Simulation summary

When a Ga atom (bonded to 4 O; 2.56 Å from the defect) at an O vacancy (charge +2; the missing O was bonded to 3 Ga; nearest metals Ga at 2.2 Å, Ga at 2.6 Å, Ga at 2.6 Å, Ga at 3.1 Å and Ga at 3.2 Å) in amorphous In-Ga mixed oxide with a molar In-to-Ga ratio of 1:2 is calculated with LAK on r²SCAN geometries (remark: such values missed their lab check; a learned potential made the glass; includes a lasting rearrangement of the glass), the ⁷¹Ga QCC (C_Q) is 23.6 MHz. When a Ga atom (bonded to 4 O; 3.14 Å from the defect) at an O vacancy (charge +2; the missing O was bonded to 1 In, 2 Ga and 1 Zn; nearest metals In at 2.3 Å, Zn at 2.4 Å, Ga at 2.6 Å, Ga at 2.7 Å and Ga at 3.1 Å) in amorphous In-Ga-Zn oxide (In:Ga:Zn = 3:2:1) is calculated with r2SCAN meta-GGA (remark: such values missed their lab check; a learned potential made the glass), the ⁷¹Ga QCC (C_Q) is 23.5 MHz and the EFG asymmetry parameter η is 0.53. When a Ga atom (bonded to 5 O; to 6 O without the defect; 1.90 Å from the defect) at an O vacancy (charge 0; the missing O was bonded to 2 In and 1 Ga; nearest metals In at 1.7 Å, Ga at 1.9 Å, In at 2.4 Å, In at 3.4 Å and In at 3.4 Å) in amorphous In-Ga mixed oxide with a molar In-to-Ga ratio of 2:1 is calculated with LAK on r²SCAN geometries (remark: such values missed their lab check; a learned potential made the glass; it may ionize in a larger cell), the ⁷¹Ga QCC (C_Q) is -7.7 MHz. We ran r2SCAN meta-GGA on a Ga atom (bonded to 5 O; to 6 O without the defect; 2.27 Å from the defect) at interstitial H (charge -1; as a hydroxyl; nearest metals Ga at 2.3 Å, Ga at 2.3 Å, Ga at 2.4 Å, Ga at 2.5 Å and Ga at 2.9 Å) in amorphous Ga2O3 (remark: such values missed their lab check; a learned potential made the glass; metals trap two of the electrons; includes a lasting rearrangement of the glass) and found that its ⁷¹Ga QCC (C_Q) is 18.5 MHz and its EFG asymmetry parameter η is 0.47. We ran HSE06 on r²SCAN geometries on a Ga atom (neighbours O at 1.85, 1.87, 2.11 and 2.16 Å; H at 1.60 Å; nearest metal Ga at 3.30 Å; 1.6 Å from the defect) at an O vacancy holding one H (charge +1; as H on metal; the missing O was bonded to 2 In and 2 Ga; nearest metals Ga at 1.9 Å, Ga at 2.4 Å, In at 2.4 Å, In at 2.8 Å and In at 3.4 Å) in amorphous In-Ga-Zn-O (In:Ga:Zn = 2:3:1) (remark: such values missed their lab check; a learned potential made the glass) and found that its ⁷¹Ga QCC (C_Q) is -27.1 MHz and its EFG asymmetry parameter η is 0.82. We ran r2SCAN meta-GGA on a Ga atom (bonded to 4 O; 2.99 Å from the defect) at interstitial H (charge -1; as H on metal; nearest metals Zn at 1.6 Å, Zn at 1.9 Å, Ga at 2.5 Å, Zn at 2.6 Å and Ga at 3.0 Å) in amorphous In-Ga-Zn-O (In:Ga:Zn = 1:1:2) (remark: such values missed their lab check; a learned potential made the glass; usually not the lowest form at this charge) and found that its ⁷¹Ga QCC (C_Q) is -11.1 MHz and its EFG asymmetry parameter η is 0.67. When a Ga atom (bonded to 5 O; 3.60 Å from the defect) at an O vacancy (charge +2; the missing O was bonded to 1 In and 3 Ga; nearest metals Ga at 2.1 Å, Ga at 2.2 Å, Ga at 2.3 Å, In at 2.5 Å and Ga at 3.1 Å) in amorphous In-Ga-Zn-O (In:Ga:Zn = 1:4:1) is calculated with r2SCAN meta-GGA (remark: such values missed their lab check; a learned potential made the glass; includes a lasting rearrangement of the glass), the ⁷¹Ga QCC (C_Q) is 18.9 MHz and the EFG asymmetry parameter η is 0.09. We ran r2SCAN meta-GGA on a Ga atom (bonded to 4 O; 3.34 Å from the defect) at an O vacancy holding one H (charge +1; as H on metal; the missing O was bonded to 1 Ga and 3 Zn; nearest metals Ga at 1.8 Å, Zn at 2.3 Å, Zn at 2.4 Å, Zn at 2.5 Å and Zn at 3.6 Å) in amorphous Ga-Zn mixed oxide with a molar Ga-to-Zn ratio of 1:2 (remark: such values missed their lab check; a learned potential made the glass) and found that its ⁷¹Ga QCC (C_Q) is 23.3 MHz and its EFG asymmetry parameter η is 0.17.